P42/nmc-phase ZrO2 whose cation sites are 18.8% Dy and whose O sites are 4.69% vacant, the vacancies compensating the dopant, 0 GPa, Zr26Dy6O61 quasirandom supercell, single configuration
functional: hybrid DFT (HSE06)
remark: not checked against measurements; the tetragonal cell is distorted, and is tetragonal only on average; nearer to cubic than to tetragonal
smallest pseudocubic lattice constant: 5.147 Å
intermediate pseudocubic lattice parameter: 5.153 Å
longest pseudocubic axis: 5.154 Å

vacant O site near the junction of HfSiO4 with the (001) surface of Si, 0.4 Å inside amorphous HfSiO4 from interface 1 between HfSiO4 and the upper (001) surface of Si, site with 1 Hf + 1 Si coordination
functional: hybrid DFT (HSE06)
remark: one site in one model; one charge is only metastable; a lower structure may be missing; this method missed its lab check; includes rebonding
offset ΔQ of the potential energy minima in the configuration coordinate diagram, +2/0: 14.4 amu^½ Å

wurtzite BeO, Zn_Be defect, neutral, defect concentration 1 × 10²⁰ cm⁻³
functional: r²SCAN + T-matrix and Boltzmann transport
remark: this method missed its lab check
lattice thermal conductivity perpendicular to the c axis at 300 K: 168 W/m·K
lattice thermal conductivity along the c axis at 300 K: 176 W/m·K

interstitial H in amorphous In-Zn oxide (In:Zn = 1:5), charge -1, as a hydroxyl whose O is bonded to Zn at 2.04 Å, Zn at 2.06 Å, Zn at 2.09 Å, with the next O 2.07 Å from H
functional: DFT (r2SCAN)
remark: a learned potential made the glass; this method's wavenumbers just missed their lab check
ω(O-H), harmonic stretch: 3494 cm^-1
oxygen–hydrogen bond length: 0.977 Å
H Bader charge: 0.58 e

the product complex of the gas-phase abstraction VOCl3 + H → VOCl2 + HCl, doublet
functional: ωB97M-V//ωB97X-D3(BJ)
remark: not checked against measurements
ΔH(298 K) relative to separated reactants: -201.8 kJ/mol

F-terminated α-cristobalite SiO2(101) (4.9 F nm⁻²), etch step (*O)2SiF2 + H2O(g) → (*O)SiF2(OH) + *OH (H2O breaking the Si-O back bond; once the site has reacted with 1 HF), supercell cross-section 1.63 nm²
functional: r²SCAN+rVV10
length of the newly formed Si–O bond in the product: 1.63 Å
length of the newly formed O–H bond in the product: 0.96 Å

the gas-phase dissociative electron attachment e⁻ + BH2(OSiMe3) → BH2⁻ + OSiMe3
functional: r²SCAN-D4//ωB97X-D3(BJ)
remark: not checked against measurements; a ground state's spin is unsure
thermodynamic threshold (T = 0 K): 5.75 eV

AlNi in Pm-3m, Li_Al defect, element-rich limits at μ_i = μ_i(pure element) or where a vacancy formation energy reaches zero, other compounds neglected
functional: DFT (r2SCAN)
remark: not checked against measurements
solution energy of Li under Ni-rich conditions, relative to bulk Li: -0.23 eV
solution energy of Li under Al-rich conditions, relative to bulk Li: 0.83 eV

H-terminated Si(110) (one H per top-layer Si atom), butanethiol adsorbed, 1.25 nm² surface unit cell, gas-phase pressure of 10 Pa
functional: transition-state theory on ωB97M-V//r²SCAN+rVV10
remark: not checked against measurements
log10 θ_eq of the intact molecule at 250 °C, neglecting reactions: -8.7

gas-phase reaction TeMe2 + NH3 → TeMe(NH2) + CH4
functional: r²SCAN-D4//PBE0-D3(BJ)
remark: not checked against measurements; the barrier from the reactants' complex may be much higher
one-step enthalpic barrier at 298 K, measured from the isolated reactants: 250.7 kJ/mol

Mg at the symmetric [1-210] tilt grain boundary with (10-12) boundary plane in hcp Ru, 1 solute atom per 0.69 nm²
functional: DFT (r2SCAN)
remark: only its sign was checked against measurements
Rice-Wang change in work of separation per solute atom, solute at its most stable site on either fracture surface (negative if embrittling): -1.75 eV
change in ideal work of separation per area, solute in its most stable free-surface site on either side: -0.41 J/m²

polar orthorhombic (Pca21) HfO2, (111) film at -2% biaxial strain, lowest unconstrained path found for polarization reversal in 32 formula units
functional: DFT (r2SCAN)
remark: not checked against measurements
switching barrier E_b: 29.5 meV per formula unit

Si-N bond breaking by H2O (NH3-assisted, aqueous, Si3N4 cluster model Si(NHSiH3)2(OH)-NHSiH3), associative pathway, 3 additional explicit waters, etchant concentration 1 mol/L
functional: ωB97M-V/SMD//B3LYP-D4
remark: this method missed its lab check; ωB97M-V's Si-N barriers are far below those from measured etch rates
in vacuo electronic energy contribution to the free energy of activation at 25 °C: -17.3 kJ/mol
contribution of implicit solvation to the free energy of activation at 25 °C: 11.3 kJ/mol
zero-point vibrational energy (ZPVE) contribution to the Gibbs energy of activation at 25 °C: 11.9 kJ/mol
thermal contribution to the activation enthalpy (excluding zero-point energy) at 25 °C: -6.4 kJ/mol
−TΔS‡ at 25 °C: 71.1 kJ/mol

the aqueous oxidation of the Si-Si bond of Si(OSiH3)(SiH3)(OH)-SiH3 (a cluster model of silicon with oxygen) by H2O2, 3 further explicit waters, etchant at 1 mol/L, multistep oxidation
functional: LC-ωPBE-D3(BJ)/SMD//B3LYP-D4
remark: this method missed its lab check
activation free energy at 25 °C (largest rise from the reactants or any earlier minimum): 115.3 kJ/mol
log10 of the per-bond transition state theory rate in s⁻¹ at 25 °C in 1 M etchant: -7.4

InGaZnO4 (amorphous, low density, 5.53 g/cm³), O atom (neighbours Ga at 1.81 Å (which has 4 O), Zn at 1.97 Å (4 O), In at 2.15 Å (5 O); 2.81 Å from the defect) at an O vacancy (charge +1; the missing O was bonded to 2 In and 1 Ga; nearest metals Ga at 1.3 Å, In at 1.9 Å, In at 2.7 Å, Ga at 3.3 Å and Zn at 3.6 Å)
functional: HSE06 on r²SCAN geometries
remark: a learned potential made the glass; this form is never the stable one in HSE06
s-orbital spin population in the atom's PAW sphere: 0.003 electrons
p component of the local spin magnetization in the PAW sphere: 0.051 electrons

S/Cu(111) (single adatom)
functional: transition-state theory on PBEsol with r²SCAN+rVV10's prefactor
remark: the same calculation in r2SCAN+rVV10 missed its lab check on barriers; only a scale, as the barrier is under 3 kT
Γ_hop per path in the easiest direction at 400 °C: 2.7e+11 s⁻¹

gaseous Ga(EtCp)Me, name: (ethylcyclopentadienyl)(methyl)gallium
functional: binary-encounter-Bethe (BEB) theory on Hartree-Fock orbitals with an ωB97M-V threshold
remark: not checked against measurements
Maxwellian electron-impact ionization rate coefficient at T_e = 2 eV: 1.3e-15 m³/s
Maxwellian electron-impact ionization rate coefficient at T_e = 3 eV: 7.2e-15 m³/s
Maxwellian electron-impact ionization rate coefficient at T_e = 5 eV: 3.7e-14 m³/s
Maxwellian electron-impact ionization rate coefficient at T_e = 10 eV: 1.7e-13 m³/s

gas-phase electron-impact dissociative ionization e + TaO2F → TaOF⁺ + O + 2e
functional: CCSD(T)//ωB97X-D3(BJ)
remark: not checked against measurements
thermodynamic threshold (T = 0 K): 14.94 eV

one Pt atom on a free-standing 1H-MoS2 monolayer with an S tetravacancy, two adjacent sites vacant in both the top and bottom faces
functional: RPBE on r²SCAN+rVV10 geometries
remark: not checked against measurements; leaving the opening costs more
out-of-plane migration barrier through the layer from the landing site: 1.87 eV

CoSi in P213, (110) surface, outer planes as cut: Co/CoSi/Si/Si at depths of 0.0/0.7/1.2/1.6 Å
functional: r²SCAN+rVV10//rev-vdW-DF2
remark: not checked against measurements
WF: 4.47 eV
measured: CoSi (P213): work function 4.87 eV (polycrystal)

gas-phase dissociative ionization e⁻ + ZrF4(thf) → ZrF3(thf) + F⁺ + 2 e⁻, thf: tetrahydrofuran
functional: ωB97M-V//ωB97X-D3(BJ)
remark: not checked against measurements
thermodynamic threshold (T = 0 K): 24.20 eV

NiAs-type ScTe, at the r2SCAN equilibrium geometry
functional: hybrid DFT (HSE06)
remark: without dispersion, so weakly bound layers or chains may lie too far apart
ballistic conductance per unit area across the (0001) plane: 0.503 ×10¹⁵ S/m²
ballistic conductance per unit area across the (10-10) plane: 0.273 ×10¹⁵ S/m²
ballistic conductance per unit area across the (11-20) plane: 0.288 ×10¹⁵ S/m²
ballistic conductance per unit area across the (10-11) plane: 0.340 ×10¹⁵ S/m²

Bi3Ni in Pnma, at the r2SCAN equilibrium geometry, lattice constants ordered b < a < c
functional: LAK + Boltzmann transport with a constant mean free path
remark: the same calculation in r2SCAN missed its lab check; without dispersion, so weakly bound layers or chains may lie too far apart; so anisotropic that a polycrystal's value can lie far from the mean
n_H(295 K) from the magnitude of the mean Hall coefficient: 1.57 ×10²² cm⁻³
Hall mobility at 295 K divided by the mean free path in nm: 1.68 cm²/(V s)

Ti on Zr's site in free-standing monolayer 1T-ZrSe2
functional: hybrid DFT (HSE06)
remark: the defect holds the carrier little better than the perfect sheet does; such values missed their lab check
(2+/0) charge transition level above the VBM: -0.33 eV
(2+/0) charge transition level below the CBM: 1.53 eV
(+2/0) charge transition level relative to the vacuum level: -6.50 eV